Simulation summary

KPbNpCl6 (P-31c, trigonal); r2SCAN+U; electrons per atom (filled shells, Np 5f): 4.2; band centre from the valence band top (filled shells, Np 5f): -0.27 eV; electrons per atom (filled shells, Cl 3p): 5.5; band centre from the valence band top (filled shells, Cl 3p): -3.14 eV